First-principles data

Bi₅NO₁₀ in P2₁/c | DFT (r2SCAN) | electron mass (at 7° from c) 2.2 m_e | electron mass (along b) 6.5 m_e | electron mass (at 7° from the normal to the bc plane) 8.7 m_e
K₅O₅U in C2/m | r²SCAN+U | electron mass (along b) 0.71 m_e | electron mass (at 7° from c) 0.99 m_e | electron mass (at 7° from the normal to the bc plane) 1.3 m_e
ordered Rb₀.₃₇₅K₀.₆₂₅H in R3̄m | DFT (r2SCAN) | electron mass (in the ab plane) 0.54 m_e | electron mass (along c) 0.58 m_e
Ag₃Cl₄Na in I4̄2m | r²SCAN+rVV10 | electron mass (in the ab plane) 0.30 m_e | electron mass (along c) 0.41 m_e
FO₅Pr₂Sb in P2₁/c | DFT (r2SCAN) | electron mass (at 2° from the normal to the bc plane) 0.59 m_e | electron mass (along b) 0.83 m_e | electron mass (at 2° from c) 0.97 m_e
Li₄Se₈UY₃ in R3̄m | DFT (r2SCAN) | electron mass (in the ab plane) 0.46 m_e | electron mass (along c) 0.62 m_e
Br₆LaPu in R3̄ | r²SCAN+rVV10 | electron mass (in the ab plane) 19 m_e | electron mass (along c) 16 m_e
BiGaS₆V₂ in P2₁/m | r²SCAN+rVV10 | electron mass (along b) 2.5 m_e
AgGaS₂ in Pna2₁ | DFT (r2SCAN) | electron mass (along c) 0.17 m_e | electron mass (along a) 0.20 m_e | electron mass (along b) 0.21 m_e
Zr3TiF15 in C2/c | r²SCAN+U | electron mass (at 11° from [10−1]) 6.7 m_e | electron mass (at 4° from [101]) 13 m_e | electron mass (along b) 14 m_e
SZn polytype 54R | DFT (r2SCAN) | electron mass (in the ab plane) 0.21 m_e | electron mass (along c) 0.25 m_e [observed: SZn (wurtzite, P63mc): electron mass = 0.27 m_e (in the basal plane), electron mass = 0.28 m_e (along c)]
Na3Ag3NiF8 in R-3m | r²SCAN+U | electron mass (in the ab plane) 0.65 m_e | electron mass (along c) 0.58 m_e
BaCsNbO₄ in P2₁/m | r²SCAN+rVV10 | electron mass (along b) 0.50 m_e | electron mass (normal to the bc plane) 0.53 m_e | electron mass (along c) 0.78 m_e
F₆Rb₃Ti in P1̄ | r²SCAN+U | electron mass (at 21° from [11−1]) 41 m_e
Bi3O2(AsO4)2 in P-1 | DFT (r2SCAN) | electron mass (along [011]) 9.3 m_e
CaLu2S4 in Pnma | DFT (r2SCAN) | electron mass (along b) 0.26 m_e | electron mass (along a) 0.56 m_e | electron mass (along c) 1.1 m_e